Q: What does r2SCAN+rVV10 give for PdTaNbSe6 (Cm, #8) (+1.5% biaxial strain in the (001) plane)?
A: The longest Ta bond length in the first coordination shell is 2.726 Å and the lattice strain Δd/d_0 of the (001) planes is -0.456 %.

Task: estimate the DFT-r2SCAN result for Ta2W3N5 (Cm) (+1.5% biaxial strain in the (010) plane).
Answer: longest Ta bond length in the first coordination shell 2.253 Å and lattice strain Δd/d_0 of the (010) planes -0.895 %

Q: What does DFT-PBE give for TaNbP2 (Pmm2, #25) (+0.8% uniaxial strain along [010])?
A: The longest Ta bond length in the first coordination shell is 2.549 Å and the average transverse strain is -0.299 %.

Q: What does DFT-r2SCAN give for HfTi2TaSi8 (Pm, #6) (at 6 GPa)?
A: The longest Ta bond length in the first coordination shell is 2.783 Å and the relative change in volume ΔV/V_0 is -3.910 %.

Q: What does DFT-PBEsol give for TaW6Mo (P2/m, #10) (+1% biaxial strain in the (001) plane)?
A: The longest Ta bond length in the first coordination shell is 2.772 Å and the lattice strain Δd/d_0 of the (001) planes is -0.834 %.

Task: estimate the DFT-PBE result for TaWCN (Pmm2, #25).
Answer: longest Ta bond length in the first coordination shell 2.248 Å

Task: estimate the DFT-PBEsol result for Ti2TaAl3 (Pmmm, #47) (+3% biaxial strain in the (100) plane).
Answer: longest Ta bond length in the first coordination shell 2.888 Å and lattice strain Δd/d_0 of the (100) planes -1.445 %

Task: estimate the DFT-r2SCAN result for TaCuAl (Amm2, #38) (at 4 GPa).
Answer: longest Ta bond length in the first coordination shell 3.069 Å and relative change in volume ΔV/V_0 -2.069 %

Q: What does PBE+D3(BJ) give for TaWMo2Se8 (Pmm2, #25) (+3% biaxial strain in the (010) plane)?
A: The longest Ta bond length in the first coordination shell is 2.591 Å and the lattice strain Δd/d_0 of the (010) planes is -1.066 %.

Q: What does DFT-r2SCAN give for WTaIrPt (Pmm2, #25) (at 12 GPa)?
A: The longest Ta bond length in the first coordination shell is 2.826 Å and the relative change in volume ΔV/V_0 is -3.526 %.

Task: estimate the DFT-PBE result for Ta2O5 (Cm, #8) (+0.8% uniaxial strain along [001]).
Answer: longest Ta bond length in the first coordination shell 2.291 Å and average transverse strain -0.188 %

Task: estimate the DFT-PBE result for Hf2ZrTaO8 (Pmm2, #25).
Answer: longest Ta bond length in the first coordination shell 2.049 Å

Q: What does DFT-r2SCAN give for Ta2Nb4AsP5 (Cm, #8) (-2% uniaxial strain along [010])?
A: The longest Ta bond length in the first coordination shell is 2.607 Å and the average transverse strain is 0.655 %.

Task: estimate the DFT-PBEsol result for Ta3NbSe16I2 (F222, #22).
Answer: longest Ta bond length in the first coordination shell 2.704 Å

Task: estimate the DFT-PBE result for Ta3VS10 (Pmm2, #25) (at 2 GPa).
Answer: longest Ta bond length in the first coordination shell 2.641 Å and relative change in volume ΔV/V_0 -2.308 %

Task: estimate the DFT-PBEsol result for Ta3CN2 (Amm2, #38) (+2.4% uniaxial strain along [100]).
Answer: longest Ta bond length in the first coordination shell 2.191 Å and average transverse strain -0.472 %